Computed values

[PBEsol+DMFT at 600 K] Ba2La2Mn4O11 (Pmmm), double counting: following, kelvin: 600: magnetic ions' share of the states at the poorer edge of that gap = 58 %
[PBEsol+DMFT at 600 K] manganese sesquioxide (Ibca, No. 73), double counting: following, kelvin: 600: magnetic ions' share of the states at the poorer edge of that gap = 63 %
[PBEsol+DMFT at 600 K] Rb3MnO3 (C2/m), double counting: following, kelvin: 600: magnetic ions' share of the states at the poorer edge of that gap = 60 %
[PBEsol+DMFT at 600 K] spinel zinc chromite: magnetic ions' share of the states at the poorer edge of that gap = 79 %
[PBEsol+DMFT at 600 K] manganese bromide (P-3m1, No. 164), double counting: following, kelvin: 600: magnetic ions' share of the states at the poorer edge of that gap = 0.0 %
[PBEsol+DMFT at 600 K] Li2TcBr6 (P-31m), double counting: following, kelvin: 600: magnetic ions' share of the states at the poorer edge of that gap = 42 %
[PBEsol+DMFT at 600 K] CrGeSbO6 (P42nm, No. 102): magnetic ions' share of the states at the poorer edge of that gap = 46 %
[PBEsol+DMFT at 600 K] CoGa2Se4 (I-4, No. 82), double counting: following, kelvin: 600: magnetic ions' share of the states at the poorer edge of that gap = 40 %
[PBEsol+DMFT at 600 K] CsMnTiBr6 (P3m1, No. 156), double counting: following, kelvin: 600: magnetic ions' share of the states at the poorer edge of that gap = 84 %
[PBEsol+DMFT at 600 K] KNiO2 (C2/m, No. 12), double counting: following, kelvin: 600: magnetic ions' share of the states at the poorer edge of that gap = 54 %
[PBEsol+DMFT at 600 K] Mn3S4 (P-1, No. 2): magnetic ions' share of the states at the poorer edge of that gap = 23 %
[PBEsol+DMFT at 600 K] Mn3O5 (P2/c), double counting: following, kelvin: 600: magnetic ions' share of the states at the poorer edge of that gap = 58 %
[PBEsol+DMFT at 600 K] MnTcBr6 (R-3, No. 148), double counting: following, kelvin: 600: magnetic ions' share of the states at the poorer edge of that gap = 43 %
[PBEsol+DMFT at 600 K] Sr2Mn2ZnP2O2 (I4/mmm), double counting: following, kelvin: 600: magnetic ions' share of the states at the poorer edge of that gap = 35 %
[PBEsol+DMFT at 600 K] vanadium oxydibromide (Imm2, No. 44), double counting: following, kelvin: 600: magnetic ions' share of the states at the poorer edge of that gap = 76 %